| Compound | Case | Theory | A_iso(¹³C) [MHz] | ¹³C anisotropic hyperfine parameter b (A∥ = a + 2b) [MHz] | Voronoi atomic spin population ρ [electrons] |
|---|---|---|---|---|---|
| cubic diamond (carbon) | Mo_C, charge +1, spin 1/2, about C2v symmetry, nucleus: C with 4 C at 1.50 to 1.56 Å, 2.57 Å from the atom with the most spin, mean of 4 alike | PBEsol on HSE06 geometries | 30.7 | 2.56 | 0.019 |
| 4H-carborundum | Ta_Si, 4H polytype, charge -1, spin 1, on the quasi-cubic site of Si, about C3v symmetry, nucleus: C with 3 Si at 1.86 Å and 1 Ta at 2.21 Å, 2.21 Å from the atom with the most spin | DD-PBE0 on HSE06 geometries | -11.8 | -0.13 | 0.046 |